{"formula": "Mg2Sc6O", "sg": "Fm-3m", "xc": "DFT-PBEsol", "theoretical band gap [eV]": 0.00}
{"formula": "intermetallic CuZn2Al", "sg": "Pmm2, #25", "xc": "DFT-HSE06", "theoretical band gap [eV]": 0.00}
{"formula": "CuScCl4 (copper scandium chloride)", "sg": "I-4, #82", "xc": "DFT-HSE06", "theoretical band gap [eV]": 4.00}
{"formula": "ZrSn2S4Se2", "sg": "P3m1", "case": "at 2 GPa", "xc": "B1WC", "theoretical band gap [eV]": 1.30}
{"formula": "layered hexagonal MgMoN2", "case": "-3% biaxial strain in the (10-10) plane", "xc": "AM05", "theoretical band gap [eV]": 0.64}
{"formula": "zincblende CdS", "sg": "F-43m, #216", "case": "+1% uniaxial strain along [001], other dimensions held", "xc": "DFT (LDA)", "theoretical band gap [eV]": 0.78, "experimental value": "unstrained CdS (sphalerite, F-43m): band gap = 2.42 eV (298 K)"}
{"formula": "Ba4Zn2SbAsBi2", "sg": "Cm, #8", "case": "on the lattice of Sr4Zn2SbAsBi2", "xc": "DFT-HSE06", "theoretical band gap [eV]": 0.42}
{"formula": "Mg2ScTi3C2Sn2", "sg": "Fmmm, #69", "xc": "DFT-PBEsol", "theoretical band gap [eV]": 0.00}
{"formula": "LiNbO3-type ZnSnO3", "sg": "R3c", "case": "+4.5% uniaxial strain along [1-100]", "xc": "DFT-HSE06", "theoretical band gap [eV]": 2.91, "experimental value": "unstrained ZnSnO3 (R3c): band gap = 3.4 eV"}
{"formula": "In3SbTe2", "sg": "Immm, #71", "case": "at 2 GPa", "xc": "r²SCAN+SOC", "theoretical band gap [eV]": 0.00}
{"formula": "Ag2TiSeTe2", "sg": "Cmc21, #36", "xc": "HISS+SOC", "theoretical band gap [eV]": 1.06}
{"formula": "2H-YCuO2", "sg": "P63/mmc, #194", "case": "at 2.5 GPa", "xc": "PBE0", "theoretical band gap [eV]": 4.87, "experimental value": "YCuO2 (phase not stated) at ambient pressure: optical gap = 3.5 eV"}
{"formula": "BaAlCuAs2 (barium aluminum copper arsenide)", "sg": "I-4m2, #119", "xc": "DFT-HSE06", "theoretical band gap [eV]": 0.48}
{"formula": "SnSi5C6", "sg": "P3m1", "xc": "mTASK", "theoretical band gap [eV]": 1.33}
{"formula": "intermetallic Zr3MoRh2", "sg": "P4/mmm, #123", "xc": "DFT-HSE06", "theoretical band gap [eV]": 0.00}
{"formula": "Ba3Sr3S2Se4", "sg": "C2, #5", "xc": "DFT-HSE06", "theoretical band gap [eV]": 2.96}